Computed values

Pt₃Cu₅ (space group #65); EV93; DOS near E_F (about ±0.4 eV) 0.692 states/eV per atom
Y₄CS₃ (space group #139), I replacing S (site 1 of 2), site fraction 1/12; HSE06; DOS near E_F (about ±0.4 eV) 0.278 states/eV per atom
Hf₈C₃N₄ (space group #12), Si replacing C (site 1 of 2), site fraction 1/6; HSE06; DOS near E_F (about ±0.4 eV) 0.198 states/eV per atom
TaW3SSe7 (space group Pm), neutral Se vacancy (site 2 of 7), 24-atom cell; rVV10; DOS near E_F (about ±0.4 eV) 0.248 states/eV per atom